Computed values

1. sulvanite (VCu3S4), hole-type charge carriers: HSE06+SOC (PF/τ)_max (300 K) 17 ×10¹⁰ W/(m K² s), (PF/τ)_max (600 K) 45 ×10¹⁰ W/(m K² s), (PF/τ)_max (900 K) 66 ×10¹⁰ W/(m K² s)
2. Ba2P7Cl (space group P21/m), holes: HSE06+SOC (PF/τ)_max (300 K) 13 ×10¹⁰ W/(m K² s), (PF/τ)_max (600 K) 29 ×10¹⁰ W/(m K² s), (PF/τ)_max (900 K) 37 ×10¹⁰ W/(m K² s)
3. Ca3SeO6 (space group R-3, No. 148), electron transport: r2SCAN+SOC (PF/τ)_max (300 K) 3.7 ×10¹⁰ W/(m K² s), (PF/τ)_max (600 K) 10 ×10¹⁰ W/(m K² s), (PF/τ)_max (900 K) 16 ×10¹⁰ W/(m K² s)
4. BaHfF6 (space group Cmme), holes: r2SCAN+SOC (PF/τ)_max (300 K) 12 ×10¹⁰ W/(m K² s), (PF/τ)_max (600 K) 19 ×10¹⁰ W/(m K² s), (PF/τ)_max (900 K) 20 ×10¹⁰ W/(m K² s)
5. FeSi-type OsSi (space group P213), holes: r2SCAN+SOC (remark: The undoped crystal's own electrons and holes change the coefficient by 10 μV/K or more up to 10¹⁸ per cm³ at 300 K, up to 10²⁰ at 600 K and up to 10²⁰ at 900 K, and the second set's often at heavier doping and lower temperature too. Those values hang on the gap, and on giving electrons and holes the same relaxation time. HSE06 gives these bands a gap of 0.77 eV) (PF/τ)_max (300 K) 11 ×10¹⁰ W/(m K² s), (PF/τ)_max (600 K) 24 ×10¹⁰ W/(m K² s), (PF/τ)_max (900 K) 38 ×10¹⁰ W/(m K² s)
6. C3H12NNaO8P2 (space group P-1, No. 2), hole-type charge carriers: HSE06+SOC (remark: The holes are so heavy that they may hop rather than move in bands, which the calculation assumes) (PF/τ)_max (300 K) 2.7 ×10¹⁰ W/(m K² s), (PF/τ)_max (600 K) 1.9 ×10¹⁰ W/(m K² s), (PF/τ)_max (900 K) 1.5 ×10¹⁰ W/(m K² s)
7. K3SiF7 (space group P4/mbm, No. 127), hole-type charge carriers: r2SCAN+SOC (remark: The holes are so heavy that they may hop rather than move in bands, which the calculation assumes) (PF/τ)_max (300 K) 15 ×10¹⁰ W/(m K² s), (PF/τ)_max (600 K) 14 ×10¹⁰ W/(m K² s), (PF/τ)_max (900 K) 12 ×10¹⁰ W/(m K² s)
8. baryte (BaSO4), electron transport: r2SCAN+SOC (PF/τ)_max (300 K) 4.6 ×10¹⁰ W/(m K² s), (PF/τ)_max (600 K) 10 ×10¹⁰ W/(m K² s), (PF/τ)_max (900 K) 18 ×10¹⁰ W/(m K² s)